DFT results

## PbHg<sub>5</sub>S<sub>2</sub>Te<sub>4</sub> in P3m1, #156
LDA results
remark: doubtful: it includes the strain energy of another functional's geometry
heat of formation: -0.11 eV per atom

## ordered Al<sub>0.5</sub>In<sub>0.375</sub>Ga<sub>0.125</sub> in P4/mmm, #123
GGA-PBEsol results
DOS near E<sub>F</sub> (about ±0.2 eV): 0.438 states/eV per atom

## Sc4HfTiIr6 in C2/m
LDA results
DOS near E<sub>F</sub> (about ±0.4 eV): 0.520 states/eV per atom

## RbIrS<sub>2</sub> in R3m, #160
GGA-PBEsol results
heat of formation: -0.75 eV per atom

## LiPd<sub>2</sub>Cu<sub>9</sub> in P-3m1, #164
WC results
DOS near E<sub>F</sub> (about ±0.4 eV): 0.320 states/eV per atom

## Ca<sub>2</sub>TiPbO<sub>6</sub> in Fm-3m, #225
GGA-PBEsol results
heat of formation: -2.33 eV per atom

## InB<sub>5</sub>Sb<sub>6</sub> in P3m1, #156
LDA results
cell volume per atom: 19.9 Å³ per atom

## La<sub>6</sub>IrO<sub>12</sub> in R-3, #148
GGA-PBEsol results
heat of formation: -2.94 eV per atom

## InAl<sub>2</sub>As<sub>2</sub>Bi in Pm, #6
r²SCAN results
heat of formation: -0.30 eV per atom

## ZnSi<sub>3</sub> in P-6m2, #187
r²SCAN results
DOS near E<sub>F</sub> (about ±0.2 eV): 0.353 states/eV per atom
mean Fermi velocity ⟨v<sub>F</sub>⟩: 12.00 10⁵ m/s
free-carrier plasma energy averaged over all directions: 12.31 eV
in-plane Drude plasma frequency: 12.90 eV
ħω_p,c: 11.04 eV
directionally averaged resistivity–mean free path product: 5.100 10⁻¹⁶ Ω m²

## NbPdSi in Pnma, on the lattice of HfPdSi
GGA-PBEsol results
DOS near E<sub>F</sub> (about ±0.4 eV): 0.601 states/eV per atom

## RuPdZnGa in F-43m, #216
GGA-PBEsol results
C44: 105.7 GPa
free-carrier plasma energy averaged over all directions: 5.478 eV
directionally averaged resistivity–mean free path product: 11.78 10⁻¹⁶ Ω m²
polycrystalline Poisson's ratio ν (Hill average): 0.310
polycrystalline longitudinal elastic wave velocity v<sub>l</sub>: 5.452 km/s
transverse wave speed c<sub>T</sub> in a polycrystalline solid: 2.861 km/s

## TaV2Mn in Immm
GGA-PBEsol results
heat of formation: -0.14 eV per atom

## WPtCu in I4mm, #107
GGA-PBEsol results
DOS near E<sub>F</sub> (about ±0.2 eV): 0.482 states/eV per atom
mean Fermi velocity ⟨v<sub>F</sub>⟩: 4.759 10⁵ m/s
Hill-averaged shear modulus G<sub>H</sub>: 122.0 GPa
E<sub>Hill</sub>: 316.2 GPa
C11: 484.7 GPa
C12: 131.3 GPa

## Mn<sub>2</sub>PtNi<sub>9</sub> in P-3m1, #164
PBEsol+DMFT results
max. long-lived d moment (PM state): 3.638 Bohr magnetons
largest equal-time local magnetic moment of any d shell: 3.775 Bohr magnetons

## PdAuIn2 in P4/mmm
HSE results
bulk modulus K: 105 GPa

## Ga9NAs8 in P31m
PET-MAD-S 1.6+D3(BJ) (machine-learned potential) results
heat of formation: -0.39 eV per atom

## HfSc<sub>3</sub>Ti<sub>4</sub>P<sub>4</sub> in I4mm, #107
MACE-MPA-0 (machine-learned potential) results
heat of formation: -1.15 eV per atom

## NaPbIrH6 in P3m1
PET-OMAD-S (machine-learned potential) results
lowest optical phonon frequency at Γ (imaginary shown as negative): 71.23 cm-1

## Ca<sub>2</sub>ZrSnN<sub>4</sub> in P2/m, #10, at 4 GPa
HSE results
calculated band gap: 2.19 eV

## NaAgC<sub>2</sub> in P4/mmm, #123
r²SCAN results
heat of formation: 0.30 eV per atom

## CrB-type TaB
HSEsol results
remark: without LO-TO splitting
highest phonon wavenumber at q = 0 (without LO–TO splitting): 619 cm-1

## Cu<sub>2</sub>NiSiO<sub>4</sub> in P2/m, #10, -1.6% [001] uniaxial strain
LAK results
calculated band gap: 1.97 eV

## AgTl<sub>2</sub>TaO<sub>4</sub> in Cm, #8, in the unit cell of KTl<sub>2</sub>TaO<sub>4</sub>
HSE results
calculated smallest direct gap: 3.904 eV

## SrPbTeO<sub>6</sub> in P312, #149
r²SCAN results
remark: without LO-TO splitting
highest phonon wavenumber at q = 0 (without LO–TO splitting): 674 cm-1

## W2RhNi in Pmm2
r²SCAN+rVV10 results
DOS near E<sub>F</sub> (about ±0.2 eV): 0.639 states/eV per atom
mean Fermi velocity ⟨v<sub>F</sub>⟩: 4.467 10⁵ m/s

## ordered In<sub>0.25</sub>Ga<sub>0.75</sub>P<sub>0.5</sub>As<sub>0.5</sub> in P3m1, #156, at 2 GPa
GFN1-xTB (tight binding) results
remark: without LO-TO splitting
highest phonon wavenumber at q = 0 (without LO–TO splitting): 369 cm-1

## LiLu2O3H in Immm
r²SCAN results
lowest optical phonon frequency at Γ (imaginary shown as negative): 76.59 cm-1

## Ir2ZnSi in P4/mmm
rev-vdW-DF2 results
DOS near E<sub>F</sub> (about ±0.2 eV): 0.357 states/eV per atom

## MgHf<sub>2</sub>In in C2/m, #12
PET-OMAD-S (machine-learned potential) results
Γ-point frequency of the computational cell's topmost phonon branch: 261.0 cm-1

## Sr3Ca3GeO8 in C2/m
vdW-DF results
remark: doubtful: it includes the strain energy of another functional's geometry
mixing enthalpy with respect to Fm-3m Ca<sub>6</sub>GeO<sub>8</sub> and Fm-3m Sr<sub>6</sub>GeO<sub>8</sub>: 29.27 meV atom⁻¹

## wurtzite BeS in P63mc
SevenNet-l3i5+D3(BJ) (machine-learned potential) results
lowest optical phonon frequency at Γ (imaginary shown as negative): 148.3 cm-1